Computed values

Ge2NiPd3Si2 in Pm, monoclinic by DFT-PBEsol -> density 8.260 g/cm³, mean nearest-neighbour (NN) spacing 2.401 Å, cell length a 5.524 Å, unit cell dimension b 3.480 Å, lattice constant c 6.059 Å, β (conventional cell) 90.01 degrees
GaH2LiNa in I4mm, tetragonal, (110) surface, 4.3 Å film by PET-OMat-S (machine-learned potential) -> E_surf 0.32 J/m²
CTe2Ti2 in I4/mmm, tetragonal by r2SCAN+rVV10 -> density of electronic states g(E) within roughly 0.4 eV on either side of the Fermi level 0.682 states/eV per atom
ordered SnS1.5Se0.5 in P3m1, trigonal, neutral Se vacancy defect (Vac_Se), 24-atom cell, from the pure elements by DFT (LDA) -> defect formation energy 1.44 eV
geikielite (MgTiO3) in R-3, (0001) surface, 18.5 Å film by DFT-PBEsol -> calculated minimum direct energy gap 3.563 eV [measured: bulk MgTiO3 (R-3): band gap 3.7 eV (298 K)]
NbO5V in C2/m, monoclinic by DFT-PBEsol -> E_form -2.51 eV atom⁻¹
Ge3MgO6Sn2 in Pmm2, orthorhombic by DFT (r2SCAN) -> effective mass of electrons 0.53 m_0
ordered Cs0.5K1.5LiLaCl6 in P-4m2, tetragonal by PET-OMat-S (machine-learned potential) (remark: doubtful: the cell and its end members may not have kept one structure) -> formation energy referenced to the Fm-3m phases of Cs2LiLaCl6 and K2LiLaCl6 0.506 meV per atom
2H-stannic sulfide, nanosheet, 2 layers by hybrid DFT (HSE06) -> calculated E_gap 2.35 eV [measured: SnS2 (P-3m1): band gap 2.27 eV (monolayer)]
InGa2AlAs4 in R3m, neutral In vacancy, 32-atom cell, from the pure elements by PET-OMat-S+D3(BJ) (machine-learned potential) -> defect formation energy 2.52 eV
ordered WSe1.5Te0.5 in C2/m, monoclinic by vdW-DF-cx -> harmonic mean of the directional hole effective masses 1.004 m_0
VMoSTe3 in P3m1, As substituting for Te (site 2 of 3), 1 in 12 by DFT (r2SCAN) -> density of electronic states g(E) within roughly 0.4 eV on either side of the Fermi level 0.257 states/eV per atom, near-EF spin polarization 6.76 %, cell spin magnetic moment 3.633 μ_B, max. atomic spin moment ms 1.220 μ_B
Co2Cu in I4/mmm, tetragonal by DFT-PBE -> V/N 11.3 Å3/atom
Fe2MnNi3 in Pmmm, orthorhombic, (110) surface, 6.1 Å film by PET-OMat-S (machine-learned potential) -> E_surf 2.04 J/m²
Ir5Ru in C2/m, monoclinic, (010) surface, 12.1 Å film by DFT (LDA) -> work function Φ 5.29 eV
Al2InN3 in P3m1, trigonal, Ga dopant on an Al site (Ga_Al) (site 3 of 4), 1 in 12 by HSE06@PBE -> calculated widest gap in the density of states around EF 1.612 eV, calculated energy of the lowest unoccupied state relative to the highest occupied state 1.612 eV